Computed values

PdSr₂ (space group Fm3̄m) by DFT (PBEsol) → G_VRH 11.32 GPa, aggregate Young's modulus Y (VRH) 30.19 GPa, elastic stiffness constant C11 72.94 GPa, elastic stiffness constant C12 8.96 GPa, elastic stiffness constant C44 4.64 GPa, VRH Poisson's ratio 0.334